Simulation summary

| formula | case | functional | remark | Cl_Si defect formation energy with chemical potentials fixed by gas-phase HCl minus ½ H2 for Cl and the elemental solid for Si [eV] | energy of segregation from the corresponding site 4.1 Å deep to this site (negative if favorable) [eV] |
|---|---|---|---|---|---|
| Cl in place of one Si atom 0.4 Å below the Si-terminated NbSi2(10-12) surface | Cl relaxes off the site | BEEF-vdW on rescaled rev-vdW-DF2 geometries | the same calculation in rev-vdW-DF2 missed its lab check on pure metals | -0.98 | -4.09 |